Simulation summary

reaction Ru(EtCp)(dmpd)* → Ru(CH3C(CH2)CHC(CH2)CH2)(EtCp)* + H* on Ru(10-15) precovered with 5.9 CO per nm², 1.69 nm² cell, dmpd: 2,4-dimethylpentadienyl
functional: harmonic transition-state theory on RPBE//rev-vdW-DF2
remark: may be too fast, as any rise to the separated fragments isn't counted; the reactant is unbound in this method, so this means little
log10 of the forward rate coefficient in s⁻¹ at 200 °C: 12.6
log10 of the forward rate coefficient in s⁻¹ at 300 °C: 12.7
log10 of the forward rate coefficient in s⁻¹ at 400 °C: 12.8

reaction Rh(CH2CHCHCH2)(Cp)* + H* → Rh(CH2CHCHCH2)* + CpH* on Rh(211) precovered with 11.2 H per nm², 1.78 nm² cell
functional: harmonic transition-state theory on r2SCAN+rVV10//rev-vdW-DF2
remark: the same calculation in rev-vdW-DF2 missed its lab check on clean surfaces' barriers; the barrier may be too low, as DFT didn't follow the whole path; DFT didn't follow the whole path; the slab's lower magnetic state isn't used; may be too fast, as any rise to the separated fragments isn't counted
lg(k_f/s⁻¹) at 200 °C, site-normalised, unit coverages: 4.5
lg(k_f/s⁻¹) at 300 °C, site-normalised, unit coverages: 6.0
lg(k_f/s⁻¹) at 400 °C, site-normalised, unit coverages: 7.1